formula; symmetry; functional; result
LiEu4B3N6; Im-3m; DFT (r2SCAN); "interband imaginary permittivity ε″ at 3 eV 0.61; interband imaginary permittivity ε″ at 5 eV 3.6"
ScIr2Si; Cmcm; DFT (r2SCAN); "interband imaginary permittivity ε″ at 0.5 eV 85; interband imaginary permittivity ε″ at 0.75 eV 52; interband imaginary permittivity ε″ at 1 eV 38; interband imaginary permittivity ε″ at 1.25 eV 26; interband imaginary permittivity ε″ at 1.5 eV 17; interband imaginary permittivity ε″ at 2 eV 16"
SrPd6Al12; R-3m; DFT (r2SCAN); "interband imaginary permittivity ε″ at 3 eV 17; interband imaginary permittivity ε″ at 5 eV 5.9"
Ta2Ru5Si; Pbam; DFT (r2SCAN); "interband imaginary permittivity ε″ at 3 eV 32; interband imaginary permittivity ε″ at 5 eV 16"